First-principles data

When a (010) slab of monoclinic Hf2TiCrC4 (C2/m, No. 12) (6.3 Å thin film) is calculated with PBEsol, the surface energy σ is 3.18 J m⁻².

When monoclinic SnPtO4 (P2/m, No. 10) is calculated with r2SCAN+rVV10, the calculated maximum gap around the Fermi energy is 0.537 eV and the calculated E_gap (HOMO-LUMO) is 0.537 eV.

We ran r2SCAN+rVV10 on I on the S site (I_S) (site 1 of 3) in triclinic Mo4S3Te5 (P1, No. 1) (1/6 substitution) and found that its lattice parameter along the a axis is 3.431 Å, its cell parameter along the b axis is 5.931 Å, its cell length c is 14.13 Å, its average distance from the impurity site to the 3 nearest atoms is 2.797 Å and its change in cell volume per atom is 2.735 %.

We ran PBEsol on a (10-10) slab of hexagonal Sc2Co3Si (P63/mmc, No. 194) (8.6 Å thin film) and found that its work function φ is 3.62 eV.